First-principles data

When an H atom (neighbours Ga at 1.61 Å (which has 4 O), Ga at 1.75 Å (4 O); nearest O at 2.38 and 2.44 Å) at an O vacancy holding one H (charge 0; as H on metal; the missing O was bonded to 3 Ga; nearest metals Ga at 1.6 Å, Ga at 1.9 Å, Ga at 2.3 Å, Ga at 3.4 Å and Ga at 3.6 Å) in amorphous In-Ga-O with In:Ga = 1:5 is calculated with HSE06 on r²SCAN geometries (remark: a learned potential made the glass; this form is never the stable one in HSE06), the s-projected atomic spin population (PAW sphere) is 0.002 electrons.

We ran DFT-r2SCAN on an H atom (neighbours Ga at 1.75 Å (which has 4 O); nearest O at 2.03 and 2.21 Å) at interstitial H (charge 0; as H on metal; nearest metals Ga at 1.8 Å, Ga at 2.2 Å, Ga at 2.6 Å, Ga at 2.8 Å and Ga at 3.4 Å) in Ga$_2$O$_3$ in the amorphous phase (remark: a learned potential made the glass; this form is never the stable one in HSE06) and found that its s-projected atomic spin population (PAW sphere) is 0.242 electrons.